Computed values

At the rev-vdW-DF2 level, 2H-MoSe2 (monolayer, free-standing), defect: NH_Se (remark: not checked against measurements) shows a formation energy when neutral (from N2 gas, H2 gas and solid Se) of -0.09 eV.
According to HSE, Si adatom on free-standing monolayer 2H-WSe2 (remark: not checked against measurements) has a formation energy when neutral (from diamond-structure Si) of 3.68 eV.
At the rev-vdW-DF2 level, Si atom occupying the B lattice site of a freestanding h-BN single layer (remark: depends on the cell's size; not checked against measurements) shows a formation energy when neutral (from diamond-structure Si and α-B) of 3.01 eV.
At the HSE level, Nb_Mo in free-standing monolayer 2H-MoTe2 (remark: not checked against measurements) shows a zero-charge formation energy from bcc Nb and bcc Mo metals of -0.57 eV.
At the r²SCAN+rVV10 level, an adatom of O on free-standing monolayer MoS2 (2H) under 2% biaxial compression (remark: not checked against measurements) shows a zero-charge defect formation energy, O2 gas reservoir of -0.54 eV.
According to HSE, Mn_S in free-standing monolayer 2H-WS2 (remark: a hybrid suits the metal reservoir poorly; not checked against measurements) has a formation energy when neutral (from α-Mn and α-S) of 2.92 eV.